Relaxed structures from a DFT study of the aqueous equilibrium [Au(C3H3O4)(OH)(H2O)2]⁺ ⇌ [Au(C3H2O4)(OH)(H2O)] + H2O + H⁺; ligand, in any protonation state: malonate

They can include metastable forms and fragments. Learned potentials proposed many of the starting structures.

A dissolved species (1 Au, 3 C, 7 H and 7 O atoms, singlet), relaxed in B3LYP-D4 in a continuum of water:
18
pbc="F F F"
Au -1.009 -1.414 -1.453
O -0.044 -0.825 0.252
C 0.264 0.383 0.563
O 0.019 1.386 -0.139
C 0.953 0.512 1.906
C 1.546 1.86 2.284
O 2.231 1.982 3.285
O 1.283 2.902 1.512
H 0.209 0.258 2.682
H 1.74 -0.251 1.988
O -1.202 0.501 -2.228
O -1.925 -2.065 -3.062
O -0.925 -3.254 -0.791
H 0.734 2.599 0.733
H -0.716 0.59 -3.069
H -0.733 1.076 -1.546
H -1.986 -3.031 -2.971
H -0.44 -3.211 0.052

A dissolved species (1 Au, 3 C, 5 H and 6 O atoms, singlet), relaxed in B3LYP-D4 in a continuum of water:
15
pbc="F F F"
Au 1.125 0.178 0.182
O 0.045 -1.372 -0.523
C -1.262 -1.317 -0.625
O -1.887 -2.265 -1.085
C -1.973 -0.07 -0.12
C -1.442 1.255 -0.632
O -0.146 1.512 -0.528
O -2.171 2.109 -1.111
H -3.039 -0.139 -0.357
H -1.863 -0.059 0.981
O 2.5 -1.162 0.934
O 2.287 1.612 0.863
H 2.577 -1.964 0.381
H 1.854 2.456 0.65
H 3.395 -0.775 0.991

A dissolved species (1 Au, 3 C, 5 H and 6 O atoms, singlet), relaxed in B3LYP-D4 in a continuum of water:
15
pbc="F F F"
Au 0.66 1.175 -0.68
O 1.715 -0.42 0.003
C 1.212 -1.376 0.732
O 1.891 -2.333 1.085
C -0.242 -1.267 1.207
C -1.24 -0.864 0.172
O -1.086 0.086 -0.627
O -2.34 -1.551 0.153
H -0.548 -2.207 1.675
H -0.266 -0.474 1.978
O 2.341 2.165 -0.76
O -0.256 2.783 -1.354
H -0.989 2.468 -1.911
H 2.118 3.028 -1.153
H -2.968 -1.212 -0.52

A dissolved species (1 Au, 3 C, 7 H and 7 O atoms, singlet), relaxed in B3LYP-D4 in a continuum of water:
18
pbc="F F F"
Au -1.811 -1.213 -0.233
O -0.448 -0.034 0.748
C 0.568 0.544 0.219
O 0.871 0.494 -0.992
C 1.408 1.331 1.205
C 2.686 1.987 0.706
O 3.425 2.578 1.475
O 2.972 1.91 -0.583
H 1.67 0.674 2.049
H 0.775 2.125 1.634
O -0.95 -0.944 -2.1
O -3.172 -2.325 -1.111
O -2.622 -1.418 1.536
H -3.34 -3.091 -0.536
H -3.506 -1.803 1.411
H -0.664 -1.794 -2.483
H -0.123 -0.401 -1.904
H 2.26 1.378 -1.042

A dissolved species with 12 outer waters (1 Au, 3 C, 31 H and 19 O atoms, singlet), relaxed in B3LYP-D4 in a continuum of water:
54
pbc="F F F"
Au -0.804 -0.526 -1.96
O 0.165 0.972 -0.967
C 1.382 1.341 -1.124
O 2.165 0.903 -1.991
C 1.811 2.398 -0.13
C 3.236 2.902 -0.194
O 3.633 3.745 0.605
O 4.036 2.425 -1.12
H 1.63 2.017 0.887
H 1.142 3.267 -0.236
O 0.628 -0.721 -3.409
O -1.857 -1.927 -2.861
O -2.169 -0.298 -0.555
H -1.809 -2.716 -2.267
H -3.045 -0.507 -0.954
H 0.958 -1.7 -3.499
H 1.392 -0.179 -3.075
H 3.528 1.751 -1.666
O -1.696 -4.043 -1.058
H -1.735 -3.552 -0.196
H -2.361 -4.745 -1.005
O 1.501 -3.094 -3.619
H 0.978 -3.608 -4.255
H 1.348 -3.53 -2.728
O -4.371 -1.104 -2.142
H -4.872 -1.85 -1.78
H -3.567 -1.51 -2.552
O 6.284 4.681 0.361
H 5.361 4.363 0.458
H 6.381 5.363 1.042
O 1.681 4.656 2.436
H 2.395 4.348 1.834
H 1.917 4.295 3.304
O 1.07 -4.149 -1.217
H 0.093 -4.267 -1.193
H 1.228 -3.437 -0.552
O -1.496 -2.39 1.059
H -1.823 -1.593 0.574
H -1.961 -2.404 1.932
O -2.743 -2.369 3.5
H -2.955 -1.408 3.623
H -3.601 -2.818 3.485
O -1.442 1.076 1.795
H -1.223 2.029 1.673
H -1.69 0.725 0.913
O -0.812 3.77 1.578
H -1.444 4.314 2.071
H 0.077 4.062 1.895
O -3.132 0.324 3.746
H -4.028 0.612 3.514
H -2.551 0.661 3.011
O 1.2 -2.098 0.643
H 0.253 -2.18 0.918
H 1.713 -2.277 1.445

A dissolved species with 12 outer waters (1 Au, 3 C, 29 H and 18 O atoms, singlet), relaxed in B3LYP-D4 in a continuum of water:
51
pbc="F F F"
Au -0.538 0.984 0.245
O -1.256 -0.468 -0.962
C -2.517 -0.493 -1.317
O -2.946 -1.402 -2.023
C -3.435 0.608 -0.811
C -2.93 2.024 -1.029
O -1.715 2.331 -0.622
O -3.627 2.884 -1.549
H -4.419 0.5 -1.276
H -3.549 0.463 0.279
O 0.703 -0.324 1.154
O 0.197 2.357 1.458
H 0.724 -1.243 0.708
H -0.224 3.231 1.246
H 1.685 -0.008 1.063
O -1.663 -3.874 -2.398
H -2.069 -2.99 -2.268
H -0.931 -3.721 -3.041
O 2.822 2.753 1.992
H 1.85 2.632 1.828
H 2.917 2.76 2.957
O -1.071 4.779 1.166
H -0.716 5.42 1.801
H -1.899 4.435 1.585
O 1.195 -2.586 0.046
H 2.07 -2.755 0.469
H 0.632 -3.403 0.091
O -1.37 1.898 3.676
H -1 2.321 4.466
H -0.698 2.04 2.965
O -0.556 -4.624 -0.04
H -0.975 -4.395 -0.914
H -0.193 -5.514 -0.156
O 2.938 0.71 -1.832
H 3.728 0.535 -2.365
H 2.295 -0.001 -2.079
O -3.198 3.463 2.309
H -2.638 2.897 2.895
H -3.792 3.94 2.907
O 3.149 0.327 0.837
H 3.217 1.209 1.284
H 3.168 0.507 -0.141
O 1.109 -1.282 -2.333
H 0.232 -0.888 -2.16
H 1.246 -1.83 -1.519
O 3.643 -2.398 1.273
H 3.621 -1.42 1.174
H 4.429 -2.683 0.783
O 0.437 -3.258 -4.132
H 0.768 -2.535 -3.544
H 1.149 -3.916 -4.146
